DFT results

a Si vacancy near the interface of SiO2 on the polar faces of 4H-SiC (model 3) (3.2 Å into the 4H-SiC from interface 1, the Si face, (0001), of 4H-SiC against SiO2, at a site bonded to 4 C) was studied in hybrid DFT (HSE06) (remark: one site in one model; shallow levels aren't counted; the defect moves or rebonds away from this site; a broken-symmetry spin state), where its stable charge with the Fermi level at the VBM of 4H-SiC equals 2 e and its stable charge with the Fermi level at the CBM of 4H-SiC equals -3 e.